Calculated properties

crystal & space group & system & method & remark & result \\
\hline
(0001)-oriented wurtzite Al$_{0.67}$Sc$_{0.33}$N between shorted (001)-oriented palladium electrodes & - & 8 cation monolayers, chemically ordered with zigzag rows of the minor cation, single-domain state, abrupt contacts to fcc Pd strained onto the film & r²SCAN+rVV10 & not checked against measurements; the electrode is strained by up to 6.7%; an electrode reconstructed & out-of-plane polarization in the film's middle as a share of the bulk's 96 % \\
lone Ni ad-atom on Ir(100) & - & - & transition-state theory on RPBE with r²SCAN+rVV10's prefactor & the same calculation in r2SCAN+rVV10 missed its lab check on barriers; functionals disagree on its spin; the prefactor is assumed, and may be tenfold off & rate per path of exchange with a surface atom (25 °C) 5.7e-08 s⁻¹; rate per path of exchange with a surface atom (100 °C) 0.00055 s⁻¹; rate per path of exchange with a surface atom (250 °C) 19 s⁻¹; rate per path of exchange with a surface atom (400 °C) 6300 s⁻¹ \\
Rh(CH$_{2}$CHCH$_{2}$)(CO)$_{2}$ on CH$_{2}$CHCH$_{2}$-precovered Rh(211) (1.9 CH$_{2}$CHCH$_{2}$/nm²) & - & simulation cell of 1.07 nm² in the surface plane & optB88-vdW//rev-vdW-DF2 & the same calculation in rev-vdW-DF2 missed its lab check on clean surfaces; the layer rearranges into a higher form than its reference, and a lower one may exist & adsorption energy (negative if bound) -3.51 eV; change in adsorption energy from the clean surface (positive if weaker) 0.66 eV \\
tungsten monocarbide (WC) & P$\bar{6}$m2 & Os hopping between interstitial positions & PBEsol on r²SCAN geometries & not checked against measurements & migration barrier (within the (001) plane) 0.83 eV; upper bound on the migration barrier (in all three dimensions) 4.11 eV; solution energy at the highest saddle (against bulk Os) 12.67 eV \\
cubic Sc2O3 & Ia-3 & interstitial W & G0W0@r²SCAN + r²SCAN relaxation energies & a lower state may be missing; spin-orbit coupling matters here, and is left out; less sure for a partly filled d or f shell; an unsure finite-size correction; the host's gap may be too narrow; not converged with the cell's size; not checked against measurements & transition level above valence band (+6/+5) 1.63 eV \\
monoclinic zirconium(IV) oxide & - & vanadium atom occupying a Zr lattice site, charge +2, spin 1/2, about C1 symmetry, nucleus: Zr with 7 O at 2.03 to 2.23 Å, 2.22 Å from the atom with the most spin & r²SCAN on HSE06 geometries & hardly checked against measurements for such a metal; a lower, rearranged state exists; the isotropic part is numerically unsure by about 3 MHz; the isotropic part lacks core polarization; in a test radical the isotropic part was over 25% off the all-electron value & isotropic ⁹¹Zr hyperfine coupling a 8.56 MHz \\
non-crystalline In-Ga oxide of metal composition In:Ga = 2:1 & - & O atom (bonded to 2 In and 1 Ga; to 3 In and 1 Ga without the defect; 3.60 Å from the defect) at interstitial H (charge -1; as a hydroxyl; nearest metals In at 2.5 Å, Ga at 2.6 Å, In at 2.6 Å, In at 2.7 Å and In at 3.3 Å) & DFT (r2SCAN) & not checked against measurements; a learned potential made the glass; metals trap two of the electrons, and in HSE06 such forms are almost never as stable as charge +1; without the cell's charged background, about 0.2 eV higher per unit of positive charge; with the core hole its sign may differ & initial-state O 1s binding-energy shift (relative to its element's mean in the defect-free film) 0.18 eV; initial-state O 1s binding-energy shift (relative to the same atom without the defect) -0.31 eV \\
bare, unpassivated (001) surface of the monoclinic polymorph of HfO$_{2}$ & - & F atom (bonded to Hf of the surface) of reacted MoF6 (split into F4Mo (on Hf and O) and 2 × F (on Hf)), adsorbed at a surface density of 0.95 × 10¹⁴ per cm² & PBEsol ΔSCF on r²SCAN+rVV10 geometries & not checked against measurements; the surface is metastable, as it has a lower form; other products may be lower & core-level F 1s binding-energy shift (relative to F bonded to Mo in gaseous MoF6) -3.35 eV \\
wurtzite ZnO & P63mc & Ru on Zn's site, net spin 4 μB at charge +2 and 5 μB at charge +1, in a metastable form at charge +2 & DFT (r2SCAN) & - & mass-weighted displacement ΔQ between the charge states (+2/+1) 7.04 amu^½ Å; largest displacement of an atom between the charge states (+2/+1) 0.87 Å \\
Se-decorated O vacancy near the interface of amorphous SiO$_{2}$ on amorphous InGaZnO$_{4}$ & - & 1.3 Å into the a-InGaZnO$_{4}$ from interface 1 & DFT (r2SCAN) & one site in one model; shallow levels aren't counted; includes a wider rearrangement of the stack & stable charge with the Fermi level at the VBM of amorphous InGaZnO4 4 e; stable charge with the Fermi level at the CBM of amorphous InGaZnO4 0.00 e \\
alpha-Al2O3 & R-3c & interstitial Mo, charge +1, spin 1/2, about Ci symmetry, nucleus: Al with 6 O at 1.84 to 1.98 Å, 3.69 Å from the atom with the most spin, mean of 2 alike & hybrid DFT (HSE06) & the isotropic part lacks core polarization & isotropic ²⁷Al hyperfine coupling a 3.13 MHz; axial ²⁷Al hyperfine coupling b (A∥ = a + 2b) 0.55 MHz \\
tungsten hemicarbide (W$_{2}$C) & P$\bar{3}$1m & Cd diffusion via vacancies, replacing tungsten, with a tungsten-site vacancy as its partner & PBEsol on r²SCAN geometries & not checked against measurements; activation energies built on it missed their lab check & migration barrier (within the (001) plane) 3.52 eV; upper bound on the migration barrier (in all three dimensions) 3.66 eV; top of the highest hop in which the guest moves (above the lowest guest-vacancy pair) 3.52 eV \\
nickel disilicide (NiSi$_{2}$) & Fm$\bar{3}$m & neutral V$_\text{Si}$ center & RPBE on r²SCAN geometries & not checked against measurements & formation energy (against bulk Si) 0.59 eV \\
amorphous In-Ga-Zn oxide (In:Ga:Zn = 1:1:4) & - & O atom (neighbours Zn at 1.84 Å (which has 3 O), Zn at 1.96 Å (5 O), In at 2.13 Å (5 O)), defect-free, quenched sample 5, 1 eV broadening, energy scale calibrated to ZnO's measured peak & LAK with a full core hole on r²SCAN geometries & such values missed their lab check; a learned potential made the glass & onset of the O K-edge absorption (where the cross-section reaches 0.25 Mb) 531.31 eV; centroid of the O K-edge absorption (over 528 to 548 eV) 538.13 eV; peak energy of the O K-edge absorption (1st of 3 peaks) 533.3 eV; peak energy of the O K-edge absorption (2nd of 3 peaks) 537.8 eV; peak energy of the O K-edge absorption (3rd of 3 peaks) 543.3 eV \\
surface obtained from bare rutile SnO$_{2}$(110) by removing 7.0 O per nm² and incorporating 2 F for every O lost & - & reaction O(surface) + 2 HF(g) → 2 F(surface) + H2O(g), lateral cell area of 1.29 nm² & (RPA+rSE)@PBEsol//r²SCAN+rVV10 & not checked against measurements; a rebuilt layer, which a real surface needn't reach; sensitive to the slab's thickness & mean reaction energy (from zero up to this coverage) -1.21 eV \\
non-crystalline Ga-Zn oxide of metal composition Ga:Zn = 1:2 & - & Zn atom (bonded to 4 O; 2.58 Å from the defect) at interstitial H (charge -1; as a hydroxyl; nearest metals Zn at 2.2 Å, Zn at 2.4 Å, Zn at 2.4 Å, Zn at 2.5 Å and Zn at 2.6 Å) & LAK on r²SCAN geometries & such values missed their lab check; a learned potential made the glass; metals trap two of the electrons, and in HSE06 such forms are almost never as stable as charge +1; includes a lasting rearrangement of the glass & quadrupole coupling C_Q of ⁶⁷Zn -18.7 MHz \\
[Bi(C$_{2}$H$_{3}$O$_{2}$)(OH)(H$_{2}$O)$_{4}$]+ in water & - & pentagonal pyramidal, singlet, ligand bound by 1 carboxyl O; ligand, in any protonation state: acetate & ωB97M-V/SMD//B3LYP-D4 with no outer waters & - & Wiberg bond order from Bi to the ligand's carboxyl O 0.35; Wiberg bond order from Bi to hydroxide 0.72; lowest Wiberg bond order from Bi to water 0.18; highest Wiberg bond order from Bi to water 0.29 \\
Ge(110), with one H on each top Ge atom & - & etch step (*Ge)(*GeH)2Ge• + CF4(g) → (*Ge)(*GeH)2GeF + CF3(g) (the dangling bond taking F from CF4), 1.36 nm² cell & transition-state theory on RPBE//r²SCAN+rVV10 & r2SCAN+rVV10 missed its lab check on barriers; semilocal DFT tends to lower or remove radicals' barriers & log10 of the rate of crossing the barrier in s⁻¹ (from the gas at 1 Torr, per free site, 25 °C) -20.9; log10 of the rate of crossing the barrier in s⁻¹ (from the gas at 1 Torr, per free site, 250 °C) -10.4; log10 of the rate of crossing the barrier in s⁻¹ (from the gas at 1 Torr, per free site, 600 °C) -4.6 \\
OH-terminated α-cristobalite SiO$_{2}$(101) with 4.9 OH nm⁻² as single silanols & - & reaction O-H* + TiCp(NMe2)3 → O-Ti(C5H5)(NMe2)2* + HNMe2 (first ligand exchange), periodic cell with a 1.63 nm² cross section & rev-vdW-DF2//r²SCAN+rVV10 & not checked against measurements & adsorption energy before reaction (negative if bound) -0.97 eV; reaction energy (from the separated reactants to the separated products) -1.38 eV; reaction energy (from the separated reactants to the separated products, at the best site found) -1.50 eV; reaction energy (from the separated reactants to the adsorbed products, before desorption) -1.11 eV \\
non-crystalline In-Zn oxide of metal composition In:Zn = 1:2 & - & Zn atom (bonded to 4 O; 3.06 Å from the defect) at interstitial H (charge -1; as a hydroxyl; nearest metals Zn at 2.7 Å, In at 2.7 Å, Zn at 2.8 Å, Zn at 3.1 Å and Zn at 3.1 Å) & DFT (r2SCAN) & not checked against measurements; a learned potential made the glass; it may ionize in a larger cell; metals trap two of the electrons, and in HSE06 such forms are almost never as stable as charge +1; includes a lasting rearrangement of the glass; without the cell's charged background, about 0.2 eV higher per unit of positive charge; with the core hole its sign may differ & initial-state Zn 1s binding-energy shift (relative to its element's mean in the defect-free film) 0.26 eV; initial-state Zn 1s binding-energy shift (relative to the same atom without the defect) 0.06 eV \\
non-crystalline In-Zn oxide of metal composition In:Zn = 2:1 & - & Zn atom (bonded to 4 O; 3.93 Å from the defect) at an O vacancy holding two H (charge +2; as one H on metal and a hydroxyl; the missing O was bonded to 1 In and 2 Zn; nearest metals Zn at 1.7 Å, In at 2.1 Å, Zn at 2.5 Å, In at 3.4 Å and In at 3.5 Å) & DFT (r2SCAN) & not checked against measurements; a learned potential made the glass; without the cell's charged background, about 0.2 eV higher per unit of positive charge; with the core hole its sign may differ & initial-state Zn 1s binding-energy shift (relative to its element's mean in the defect-free film) -0.13 eV; initial-state Zn 1s binding-energy shift (relative to the same atom without the defect) 0.07 eV \\
polar Pca2_1 ZrO$_{2}$(001) slab between the Ti faces of two TiN(111) electrodes shorted together & - & 8 cation planes thick, rock-salt TiN strained to fit the film, abrupt single-domain model, polarization counted from cubic fluorite, with 1 O removed for each outermost cation at its top interface, polarized away from the top interface & PBEsol on r²SCAN+rVV10 geometries & not checked against measurements; includes any change in the interface's reconstruction & energy change from the stoichiometric interface (relative to O2 at 0 K, uncorrected) 5.32 eV per O removed \\
reaction CuI* + Al* → AlI* + Cu* on Al-terminated θ-CuAl2(001) precovered with 15.7 Al per nm² & - & simulation cell of 1.46 nm² in the surface plane & harmonic transition-state theory on optB88-vdW//rev-vdW-DF2 & the same calculation in rev-vdW-DF2 missed its lab check on clean surfaces' barriers; the surface itself rearranges; it may split as it lands; the barrier may be too low, as DFT didn't follow the whole path; DFT didn't follow the whole path & log10 of the forward rate constant in s⁻¹ (200 °C, per site at unit coverages) 8.7; log10 of the forward rate constant in s⁻¹ (300 °C, per site at unit coverages) 9.3; log10 of the forward rate constant in s⁻¹ (400 °C, per site at unit coverages) 9.8 \\
c-elemental silicon & - & (As$_\text{Si}$–Pt$_\text{Si}$) defect complex, most favourable atomic arrangement for each defect charge & DFT (r2SCAN) & the spin is unsure & lowest principal value of the elastic dipole (positive if it expands the crystal) (charge -1, Fermi level at the valence band top) -9.8 eV; middle principal value of the elastic dipole (positive if it expands the crystal) (charge -1, Fermi level at the valence band top) 4.6 eV; highest principal value of the elastic dipole (positive if it expands the crystal) (charge -1, Fermi level at the valence band top) 6.3 eV \\
vitreous Y$_{2}$Si$_{2}$O$_{7}$ & - & one H2O molecule, lowest-energy site in one cell, centered 2.37 Å from the nearest atom of the pristine glass, shortest contact H–O 1.75 Å & r²SCAN+rVV10 & not checked against measurements; a learned potential made the glass; for the intact gas, which may also react with the glass & solution energy (from the free gas, negative if bound) -1.11 eV; zero-point correction to the solution energy 0.13 eV \\
amorphous Ga2O3 & - & Ga atom (bonded to 5 O; 3.81 Å from the defect) at an O vacancy (charge 0; the missing O was bonded to 3 Ga; nearest metals Ga at 1.6 Å, Ga at 1.7 Å, Ga at 1.8 Å, Ga at 3.2 Å and Ga at 3.4 Å) & DFT (r2SCAN) & not checked against measurements; a learned potential made the glass; with the core hole its sign may differ & initial-state Ga 1s binding-energy shift (relative to its element's mean in the defect-free film) 0.00 eV; initial-state Ga 1s binding-energy shift (relative to the same atom without the defect) 0.13 eV \\
(100)-oriented Si$_{0.5}$Ge$_{0.5}$ with a 2×1 surface whose dimer atoms each carry one Cl & - & etch step (*Si)SiCl3 → *SiCl + SiCl2(g) (SiCl2 leaving; once the site has reacted with 2 HCl), at the Si whose 2.04 Å and 2.38 Å bonds rupture, initially bound to Cl at 2.04, 2.04 and 2.04 Å and to Si at 2.38 Å, lateral cell area 1.22 nm² & transition-state theory on r²SCAN+rVV10 & this method missed its lab check on barriers; includes the strain of a crowded layer; one random arrangement of the alloy & log10 of the rate constant of crossing the barrier in s⁻¹ (25 °C) -15.1; log10 of the rate constant of crossing the barrier in s⁻¹ (250 °C) -2.9; log10 of the rate constant of crossing the barrier in s⁻¹ (600 °C) 3.5 \\
non-crystalline Ga-Zn oxide of metal composition Ga:Zn = 2:1 & - & Ga atom (bonded to 4 O; 3.48 Å from the defect) at an O vacancy (charge 0; the missing O was bonded to 2 Ga and 1 Zn; nearest metals Ga at 1.2 Å, Ga at 1.5 Å, Zn at 2.7 Å, Ga at 3.5 Å and Zn at 3.6 Å) & LAK on r²SCAN geometries & such values missed their lab check; a learned potential made the glass; includes a lasting rearrangement of the glass & quadrupole coupling C_Q of ⁷¹Ga 11.2 MHz \\
amorphous In-Ga-Zn oxide (In:Ga:Zn = 1:2:1) & - & O atom (bonded to 1 In and 3 Zn; 3.64 Å from the defect) at interstitial H (charge -1; as H on metal; nearest metals Zn at 1.7 Å, Ga at 1.9 Å, Zn at 2.4 Å, Ga at 2.5 Å and In at 3.4 Å) & DFT (r2SCAN) & such values missed their lab check; a learned potential made the glass; usually not the lowest form at this charge & quadrupole coupling C_Q of ¹⁷O -2.44 MHz; field-gradient asymmetry η 0.47 \\
RhAl(001)/KNbO$_{3}$(001)/RhAl(001) capacitor (P4mm film, Rh-terminated electrodes) under short-circuit boundary conditions & - & 16 cation layers, NbO$_{2}$ below, KO above, CsCl-type RhAl lattice-matched to the film, abrupt interfaces, monodomain, polarization oriented toward the top interface, numbering from the bottom interface (P points away from it) & r²SCAN+rVV10 & not checked against measurements; the electrode is strained by up to 5.6% & density of states at the Fermi level in cation plane 7 0.0044 per eV per cation; density of states at the Fermi level in cation plane 8 0.00011 per eV per cation; density of states at the Fermi level in cation plane 9 0.0088 per eV per cation; density of states at the Fermi level in cation plane 10 0.00020 per eV per cation; density of states at the Fermi level in cation plane 11 0.015 per eV per cation; density of states at the Fermi level in cation plane 12 0.00036 per eV per cation \\
the aqueous equilibrium [Ag(C2H2N3)(H2O)] + C2H2N3⁻ ⇌ [Ag(C2H2N3)2]⁻ + H2O & - & ligand, in any protonation state: 1,2,4-triazole & r²SCAN-D4/SMD//B3LYP-D4 with 12 explicit outer waters & the same calculation in ωB97M-V/SMD missed its lab check; the method's mean absolute error on like measurements is 2.9 log units & log10 of the binding constant at 25 °C 6.2 \\
bare TiN(100) & - & Cl atom (bonded to Ta) of intact adsorbed TaCl5, coverage 0.86 per nm² & RPBE ΔSCF on r²SCAN+rVV10 geometries & not checked against measurements; a charge-transfer final state, so the main line may lie higher & core-level Cl 2p3/2 binding-energy shift (relative to Cl bonded to Ta in gaseous TaCl5, a mean over 5 such atoms, after adding the adsorbate-free surface's work function) -5.25 eV \\